Computed values

formula & space group & case & theory & remark & result \\
\hline
argutite (germanium oxide) & - & iridium at the germanium position, most stable geometry for each charge state & HSE06 & not checked against measurements & trace of the relaxation volume tensor for q = -1, E$_F$ at the VBM 6.6 Å^3; relaxation volume ΔV$_{rel}$ of the -1 charge state, Fermi energy at the conduction band edge -1.9 Å^3; linear strain dependence of the formation energy under in-plane biaxial tension on (001), defect charge -1, Fermi level pinned at the valence band edge -80 meV/%; dE^f/dε under [100] uniaxial tension, charge state -1, E$_F$ = E$_V$ -22 meV/% \\
ordered Hf$_{0.5}$Zr$_{0.5}$O$_2$ & No. 7 & scandium at the hafnium position neighboring nitrogen at the oxygen position, polar orthorhombic phase, Hf and Zr in alternate (001) planes, charge +3, spin 1/2, on the O site with 2 Hf and 1 Zr at a mean 2.11 Å, about C1 symmetry, nucleus: Sc with 6 O at 1.96 to 2.25 Å and 1 N at 2.29 Å, part of the defect, 2.29 Å from the atom with the most spin & HSE06 & transition-metal guests' couplings missed their lab check & Fermi contact hyperfine coupling of ⁴⁵Sc -17.8 MHz; axial ⁴⁵Sc HFC parameter b (A$_∥$ = A$_{iso}$ + 2b) 3.26 MHz \\
baddeleyite-type hafnium dioxide & - & zirconium at the hafnium position neighboring lanthanum at the hafnium position, charge +2, spin 3/2, about C1 symmetry, nucleus: La with 7 O at 2.34 to 2.42 Å, part of the defect, 4.31 Å from the atom with the most spin & DD-PBE0 on HSE06 geometries & - & net spin within the atom's Voronoi cell 0.040 electrons \\
indium gallium oxide (amorphous, 1 In per 1 Ga) & - & In atom (bonded to 7 O at 2.08 to 2.38 Å), quenched, defect-free, sample ID 8 & r2SCAN with semicore states & such values missed their lab check, which had only other elements; a learned potential made the glass & indium-115 quadrupolar coupling C_Q -151 MHz \\